Simulation summary

Crystal  Symmetry  Case  Functional  Remark  Result
monoclinic O₂Zr  P2₁/c, no. 14  complex formed by a carbon atom occupying an oxygen lattice site and a germanium atom occupying a zirconium lattice site, charge -1, spin 1/2, on the O site with 4 Zr at a mean 2.21 Å, about C1 symmetry, nucleus: O with 3 Zr at 2.08 to 2.15 Å, 2.61 Å from the atom with the most spin  PBEsol on HSE06 geometries  this charge is never the stable one  ¹⁷O hyperfine coupling (A_xx + A_yy + A_zz)/3 -18.6 MHz; anisotropic ¹⁷O hyperfine coupling constant b (A∥ = a + 2b) -13.3 MHz; nuclear quadrupole coupling constant of ¹⁷O 1.13 MHz; N↑ − N↓ in the atom's Voronoi cell 0.087 electrons
HfZrO₄ (hafnium zirconium oxide)  Pc, no. 7  antimony atom occupying a hafnium lattice site, polar orthorhombic phase, Hf and Zr in alternate (001) planes, charge 0, spin 1/2, about C1 symmetry, nucleus: O with 1 Sb at 2.04 Å, 1 Hf at 2.13 Å and 1 Zr at 2.17 Å, 2.04 Å from the atom with the most spin  HSE06 hybrid DFT  this charge is never the stable one  ¹⁷O hyperfine coupling (A_xx + A_yy + A_zz)/3 -87.1 MHz; anisotropic ¹⁷O hyperfine coupling constant b (A∥ = a + 2b) -21.6 MHz; nuclear quadrupole coupling constant of ¹⁷O -4.50 MHz; quadrupolar asymmetry parameter η_Q 0.69; N↑ − N↓ in the atom's Voronoi cell 0.129 electrons; l = 0 projected spin population in the atom's PAW sphere 0.011 electrons
alpha-Al₂O₃  R3̄c, no. 167  complex formed by a chlorine atom occupying an oxygen lattice site and a nitrogen atom occupying an oxygen lattice site, charge +1, spin 1/2, about C1 symmetry, nucleus: O with 4 Al at 1.87 to 1.97 Å, 2.81 Å from the atom with the most spin  HSE06 hybrid DFT  -  ¹⁷O hyperfine coupling (A_xx + A_yy + A_zz)/3 -4.38 MHz; anisotropic ¹⁷O hyperfine coupling constant b (A∥ = a + 2b) -2.70 MHz; nuclear quadrupole coupling constant of ¹⁷O 2.43 MHz; quadrupolar asymmetry parameter η_Q 0.62; N↑ − N↓ in the atom's Voronoi cell 0.014 electrons; l = 0 projected spin population in the atom's PAW sphere 0.001 electrons
monoclinic HfO2  P21/c  Ba on Hf's site next to W on Hf's site, charge -1, spin 1/2, about C1 symmetry, nucleus: O with 1 W at 2.11 Å and 3 Hf at 2.17 to 2.36 Å, 2.11 Å from the atom with the most spin  r2SCAN on HSE06 geometries  in a test radical the isotropic part was over 25% off the all-electron value  ¹⁷O hyperfine coupling (A_xx + A_yy + A_zz)/3 -6.89 MHz; anisotropic ¹⁷O hyperfine coupling constant b (A∥ = a + 2b) -6.86 MHz